DFT results

| Crystal | Space group | System | Functional | Remark | N(E) within ~0.4 eV of EF [states/eV per atom] |
|---|---|---|---|---|---|
| ScHfIr2 | Cmmm | - | PBEsol | - | 0.534 |
| Ca2RhIn8 | P4/mmm | neutral In vacancy (site 2 of 3), 33-atom cell | LDA | - | 0.451 |
| Zr6GaBi | Pm-3 | Ge substituting for Ga, 1 in 4 | GAM | - | 1.259 |
| AgGaTe2 | R3m, No. 160 | - | HSE06 | doubtful: the average over energy may be far from the value at the Fermi level itself, and can even change the other way | 0.132 |